With PBEsol+D3, we obtain for HgTl$_{2}$Se$_{2}$ (Pbam) a hole mass (harmonic mean over directions) of 1.692 m_e.

Calculations on NbTi$_{2}$B$_{4}$ (Immm) with LDA yield a calculated band gap of 0.00 eV.

With r2SCAN, we obtain for a slab model of the (110) surface of Mn$_{3}$Ta$_{2}$Hf (~9 Å thick, outermost Mn replaced by Re) a density of states within about 0.2 eV of the Fermi level of 0.769 states/eV per atom.

With r2SCAN, we obtain for Zr at the Ti position in GaNb$_{6}$Ti (Amm2) (1 of 4 replaced) a density of states within about 0.4 eV of the Fermi level of 0.992 states/eV per atom.